SnTi2Hf3B8 [P-6m2] by PBEsol -> resistivity at 300 K of a square wire 8 nm wide, with spin-orbit coupling 26.0 μΩ cm
Ti5HgB8 [P-6m2] by PBEsol -> resistivity at 300 K of a square wire 8 nm wide, with spin-orbit coupling 19.9 μΩ cm
In8Au5Cs2 [P3m1] by PBEsol -> resistivity at 300 K of a square wire 8 nm wide, with spin-orbit coupling 38.4 μΩ cm
TiNbBi2 [P4mm] by PBEsol -> resistivity at 300 K of a square wire 8 nm wide, with spin-orbit coupling 30.3 μΩ cm
In8Au5Rb2 [P-3m1] by PBEsol -> resistivity at 300 K of a square wire 8 nm wide, with spin-orbit coupling 37.1 μΩ cm
MoTaN [P4/nmm] by PBEsol -> resistivity at 300 K of a square wire 8 nm wide, with spin-orbit coupling 23.4 μΩ cm
La3Bi2Te3 [P4/nmm] by PBEsol -> resistivity at 300 K of a square wire 8 nm wide, with spin-orbit coupling 43.6 μΩ cm